Formula	Case	Functional	Remark	Result
bare (0001) face of ruthenium	reaction [C5H7O2]* + Ru(chd)(CO)3 → [C5H7O2]Ru(chd)(CO)2* + CO (Ru(chd)(CO)3 = tricarbonyl(1,3-cyclohexadiene)ruthenium) at a full inhibitor layer of acetylacetone (enol) (bound by Hacac → C5H7O2* + ½ H2; 2.5 per nm²), less one molecule per cell,, 1.57 nm² periodic slab model	optB88-vdW//r²SCAN+rVV10	not checked against measurements	energy change of reaction from isolated reactants to adsorbed products -1.17 eV; overall reaction energy, separated reactants to separated products 0.55 eV
the reaction H2O* + F* → HF* + OH* on Mo(111)	-	optB88-vdW//rev-vdW-DF2	not checked against measurements	ΔE_r (each adsorbed species calculated separately) 0.48 eV